First-principles data

r2SCAN+rVV10 predicts that Rb4(O2)2Cl (space group P2/m) has a volume per atom of 26.4 Å³/atom. r2SCAN meta-GGA predicts that LiTi2N3 (space group Immm) has a volume per atom of 9.3 Å³/atom. r2SCAN meta-GGA predicts that Tb2O2(CO3) (space group Cmcm) has a volume per atom of 12.2 Å³/atom. r2SCAN meta-GGA predicts that Na3Eu(PO4)2 (space group C2/m) has a volume per atom of 12.3 Å³/atom.